First-principles data

Formula & Symmetry & Functional & Electron effective mass for density of states calculations [m₀] & Conduction band effective density of states Nc at 300 K [per cm³] & Splitting between the lowest and second-lowest conduction bands [eV] & Effective mass (holes) [m₀] & mh* (DOS) [m₀] & Effective density of states for holes at T = 300 K [per cm³] \\
\hline
ZnGa₂TeO₆ & C2/c, No. 15 & r2SCAN & 1.3 & 3.9e+19 & 1.24 & 3.9 & 8.5 & 6.2e+20 \\